Computed values

Task: estimate the MACE-MPA-0 (machine-learned potential) result for MgCu₂SiOTe₃ (Cm, monoclinic).
Answer: formation energy -0.59 eV/atom

Task: estimate the WC result for MgHg3S4 (P-4m2) (remark: doubtful: it includes the strain energy of another functional's geometry).
Answer: formation energy -0.51 eV/atom

Q: What does BLYP give for MgTiPtPd (F-43m) (remark: doubtful: it includes the strain energy of another functional's geometry)?
A: The formation energy is -0.83 eV/atom.

Task: estimate the r2SCAN+rVV10 result for In₂VAsO₈ (Amm2, orthorhombic) (remark: doubtful: it includes the strain energy of another functional's geometry).
Answer: formation energy -1.98 eV/atom

Q: What does PBEsol give for CdSnBi2 (I-42d)?
A: The formation energy is 0.11 eV/atom.

Q: What does r2SCAN+SOC give for PdAuAgIn (I4̄m2, tetragonal)?
A: The formation energy is -0.29 eV/atom.

Task: estimate the HSE06 result for Sc₅In (P6̄2m, hexagonal).
Answer: formation energy -0.15 eV/atom

Q: What does BEEF-vdW give for NiPt₃Cu₈ (P3̄m1, trigonal)?
A: The formation energy is -0.09 eV/atom.

Q: What does HSE06 give for Ga₄In (C2/m, monoclinic) (remark: doubtful: it includes the strain energy of another functional's geometry)?
A: The formation energy is 0.05 eV/atom.

Q: What does LAK give for CaIrCoSi₂ (I4̄m2, tetragonal)?
A: The formation energy is -0.69 eV/atom.

Q: What does RPA@r2SCAN give for YAlSn (P-6m2)?
A: The formation energy is -0.52 eV/atom.

Q: What does r²SCAN give for Al₅P₄As (Imm2, orthorhombic)?
A: The formation energy is -0.72 eV/atom.

Task: estimate the HSE06 result for ZnMg₃ (P6̄m2, hexagonal).
Answer: formation energy 0.00 eV/atom

Q: What does rev-vdW-DF2 give for Zr₂AgCd (P4/mmm, tetragonal)?
A: The formation energy is -0.09 eV/atom.

Q: What does LDA give for Zr₃In (P6₃/mmc, hexagonal)?
A: The formation energy is -0.29 eV/atom.

Q: What does r2SCAN+D3(BJ) give for Ba₂PdO₄ (Cmmm, orthorhombic)?
A: The formation energy is -1.82 eV/atom.